melt-quenched amorphous InGaZnO4 (quench rate 3 K/ps), Ga atom (bonded to 4 O; 2.86 Å from the defect) at an O vacancy (charge 0; the missing O was bonded to 1 Ga and 2 Zn; nearest metals Ga at 1.4 Å, Zn at 1.8 Å, Zn at 1.9 Å, Ga at 2.9 Å and Ga at 3.0 Å)
functional: LAK on r²SCAN geometries
remark: such values missed their lab check; a learned potential made the glass
⁷¹Ga quadrupolar coupling constant C_Q: -13.2 MHz

a-InGaZnO (In:Ga:Zn = 2:3:1), Ga atom (bonded to 4 O; 3.34 Å from the defect) at interstitial H (charge -1; as a hydroxyl; nearest metals Ga at 2.5 Å, Ga at 2.7 Å, In at 2.8 Å, In at 3.0 Å and Ga at 3.2 Å)
functional: HSE06 on r²SCAN geometries
remark: such values missed their lab check; a learned potential made the glass; it may ionize in a larger cell; metals trap two of the electrons, and in HSE06 such forms are almost never as stable as charge +1
⁷¹Ga quadrupolar coupling constant C_Q: 12.3 MHz